Calculated properties

formula & system & theory & remark & mean metal–ligand bond length of surface NH species attached to 3 metal centres [Å] & ⟨q$_{Bader}$⟩ of μ_3-NH at the surface [e] & average surface M–O_2c bond length [Å] & mean net Bader charge of surface O coordinated to 2 metal atoms [e] & average surface M–O_3c bond length [Å] & mean net Bader charge of surface O coordinated to 3 metal atoms [e] \\
\hline
unsupported 8-cation-layer ZrO$_{2}$ (110) slab cleaved from the monoclinic P21/c phase & substitutional NH on O sites, 1 per side per 39 Å² cell & r2SCAN+rVV10 & not checked against measurements & 2.23 & -1.21 & 1.99 & -1.25 & 2.11 & -1.32 \\